Computed values

compound	case	theory	remark	initial-state Ga 1s core-level binding energy shift relative to the Ga average in the defect-free film [eV]	initial-state contribution to the Ga 1s binding energy shift, referenced to the same atom with no defect present [eV]
amorphous Ga-Zn oxide (Ga:Zn = 5:1)	Ga atom (bonded to 4 O; 3.33 Å from the defect) at an O vacancy (charge +2; the missing O was bonded to 3 Ga; nearest metals Ga at 2.0 Å, Ga at 2.1 Å, Ga at 2.7 Å, Ga at 2.9 Å and Ga at 3.3 Å)	DFT-r2SCAN	not checked against measurements; a learned potential made the glass; includes a lasting rearrangement of the glass; without the cell's charged background, about 0.2 eV higher per unit of positive charge; with the core hole its sign may differ	0.47	0.08